PBEsol gives Al3Ti5C (space group P63/mcm, #193) a DOS within ~0.4 eV of EF of 0.884 states/eV per atom. rVV10 predicts that Nb3Ta5N8 (space group Amm2, #38) has a DOS within ~0.4 eV of EF of 0.182 states/eV per atom. mBEEF predicts that MoPdSe4 (space group P21/c) has a DOS within ~0.4 eV of EF of 0.565 states/eV per atom. PBEsol predicts that Cu2Fe (space group P21/m, #11) (+4.5% shear strain between [100] and [010]) (remark: not the ground state) has a DOS within ~0.4 eV of EF of 1.069 states/eV per atom, a largest on-site spin moment of 2.451 μB, a strain-induced change in total energy of 6.533 meV/atom and a shearing stress of 4.158 GPa.